Computed values

compound, symmetry, case, method, remark, result, measured
alpha-Bi, -, -, PBE+D3(BJ), "doubtful: the k-mesh, or the interpolation on it, may be too coarse", "near-Fermi-level density of states (DOS, window half-width ≈ 0.2 eV) 0.055 states/eV per atom", -
hexagonal LaPd2, P6/mmm, (0001) plane strained biaxially by +2%, DFT (PBE), -, "near-Fermi-level density of states (DOS, window half-width ≈ 0.2 eV) 0.553 states/eV per atom; mean carrier speed at the Fermi energy 4.483 10⁵ m/s; mean in-plane stress σ∥ (positive = tensile) 3.770 GPa", -
monoclinic Ni3PdGeSi3, Pm, -, DFT (r2SCAN), "doubtful: the k-mesh, or the interpolation on it, may be too coarse", "near-Fermi-level density of states (DOS, window half-width ≈ 0.2 eV) 0.242 states/eV per atom", -
TiSe2, -, "nanosheet, -3% equibiaxial in-plane strain", DFT (PBE), -, "near-Fermi-level density of states (DOS, window half-width ≈ 0.2 eV) 0.350 states/eV per atom", -
orthorhombic CuGe3Te4, Cmmm, "ε_[001] = +1.6%, uniaxial", DFT (LDA), -, "near-Fermi-level density of states (DOS, window half-width ≈ 0.2 eV) 0.449 states/eV per atom; elastic strain energy 1.508 meV/atom; uniaxial normal stress (compression negative) 1.267 GPa", -
trigonal HfSnVTe6, P3m1, -, DFT (LDA), -, "near-Fermi-level density of states (DOS, window half-width ≈ 0.2 eV) 0.623 states/eV per atom; spin polarization ratio near the Fermi energy 40.26 %; highest spin moment of any atom 1.374 Bohr magnetons", -
tetragonal RhCoAl2, P4/mmm, "ε_[100] = +0.75%, uniaxial", RPBE, -, "near-Fermi-level density of states (DOS, window half-width ≈ 0.2 eV) 0.400 states/eV per atom; mean carrier speed at the Fermi energy 3.621 10⁵ m/s; elastic strain energy 0.619 meV/atom; uniaxial normal stress (compression negative) 1.996 GPa", -
trigonal Cu2In2Bi, P3m1, -, DFT (PBEsol), -, "near-Fermi-level density of states (DOS, window half-width ≈ 0.2 eV) 0.360 states/eV per atom", -
AgCuCo, P3m1, -, DFT (PBEsol), not the ground state, "near-Fermi-level density of states (DOS, window half-width ≈ 0.2 eV) 0.870 states/eV per atom; mean carrier speed at the Fermi energy 3.694 10⁵ m/s; spin polarization ratio near the Fermi energy -63.93 %; highest spin moment of any atom 1.637 Bohr magnetons; isotropically averaged Drude plasma energy 6.630 eV; in-plane Drude plasma frequency 6.656 eV", -
orthorhombic HfWO4, Cmmm, "ε_[001] = -3%, uniaxial", LAK, -, "near-Fermi-level density of states (DOS, window half-width ≈ 0.2 eV) 0.629 states/eV per atom", -
bcc Mo, -, -, DFT (LDA), -, "near-Fermi-level density of states (DOS, window half-width ≈ 0.2 eV) 0.627 states/eV per atom; mean carrier speed at the Fermi energy 8.043 10⁵ m/s; G_VRH 126.1 GPa; modulus of elasticity (Hill average) 330.5 GPa; C11 507.7 GPa; C12 182.7 GPa", "shear modulus = 125.6 GPa, Young's modulus = 324 GPa (bcc, 298 K), C11 = 460 GPa (single crystal, 293 K, ultrasonic), C12 = 176 GPa (bcc, single crystal, 298 K)"
trigonal NaVS2, P-3m1, -, DFT (PBE), -, "near-Fermi-level density of states (DOS, window half-width ≈ 0.2 eV) 1.077 states/eV per atom; mean carrier speed at the Fermi energy 0.782 10⁵ m/s; spin polarization ratio near the Fermi energy 100 %; highest spin moment of any atom 1.786 Bohr magnetons; energy difference ΔE with respect to the R3m phase -9.08 meV/atom", -
MoCo3GeSi3, R3, at 2 GPa, LAK, "doubtful: the average over energy may be far from the value at the Fermi level itself, and can even change the other way", "near-Fermi-level density of states (DOS, window half-width ≈ 0.2 eV) 0.682 states/eV per atom", -
Heusler Co2MnGa, -, "ε_[110] = +4.5%, uniaxial", DFT (LDA), -, "near-Fermi-level density of states (DOS, window half-width ≈ 0.2 eV) 0.666 states/eV per atom; mean carrier speed at the Fermi energy 1.932 10⁵ m/s; spin polarization ratio near the Fermi energy 52.14 %; highest spin moment of any atom 2.947 Bohr magnetons", "unstrained Co2MnGa (L21, Fm-3m): ordered moment = 3 μB (for Mn)"
hexagonal Mn6RuPd, P-6m2, (0001) plane strained biaxially by +1.5%, DFT (LDA), -, "near-Fermi-level density of states (DOS, window half-width ≈ 0.2 eV) 1.107 states/eV per atom", -
hexagonal TiMoRu6, P-6m2, -, SCAN, -, "near-Fermi-level density of states (DOS, window half-width ≈ 0.2 eV) 1.207 states/eV per atom", -